At the r2SCAN+rVV10 level, Na6O(PO4)Cl (F-43m, #216) shows a formation energy of -2.09 eV/atom.
At the r2SCAN meta-GGA level, Cs2AgTaTe4 (Fddd, #70) shows a formation energy of -0.83 eV/atom.